At the r2SCAN+rVV10 level, chalcopyrite copper indium telluride shows an energy required to release Te as the elemental solid of 0.45 eV per Te atom and a first-step mass loss due to Te release of 29.4 %.
According to r2SCAN+rVV10, orthorhombic GaMgSbTe in Pmm2 (remark: the crystal is unstable) has an energy required to release Te as the elemental solid of 1.36 eV per Te atom.